formula & case & theory & remark & isotropic ¹¹B hyperfine coupling constant [MHz] & b(¹¹B) (A∥ = a + 2b) [MHz] \\
\hline
h-boron nitride & N_B center, at the measured lattice, charge -1, spin 1/2, about Cs symmetry, nucleus: B with 3 N at 1.42 to 1.45 Å, 5.25 Å from the atom with the most spin, mean of 2 alike & r²SCAN on HSE06 geometries & a lower, rearranged state exists; in a test radical the isotropic part was over 25% off the all-electron value & 1.23 & 0.29 \\